Q: What does PBE give for YTaSe4 (space group Cmc21) (at 1.5 GPa)?
A: The DOS within ~0.4 eV of EF is 0.267 states/eV per atom.

Q: What does PBE give for Cd2SnGeO6 (space group R3)?
A: The arithmetic mean of the Voigt and Reuss shear moduli is 74.56 GPa, the modulus of elasticity (Hill average) is 191.7 GPa, the elastic stiffness constant C11 is 296.6 GPa, the elastic stiffness constant C12 is 128.7 GPa and the elastic stiffness constant C13 is 90.26 GPa.

Q: What does PBE give for Hf3Zr4N7 (space group C2/m) (+1% biaxial strain in the (100) plane)?
A: The maximum first-shell bond length around nitrogen is 2.336 angstrom and the lattice strain Δd/d0 of the (100) planes is -0.802 %.

Q: What does GLLB-SC give for antifluorite Na2Se (+1% biaxial strain in the (110) plane) (remark: doubtful)?
A: The hole conductivity effective mass (directional harmonic mean) is 1.287 m0.